Calculated properties

Formula  Symmetry  Method  Result
La2Pd17  R-3m  r²SCAN  density of states at the Fermi level 1.16 per eV per atom
Mg₃Pt₂Al  Fd-3m  r²SCAN  bulk modulus B 109 GPa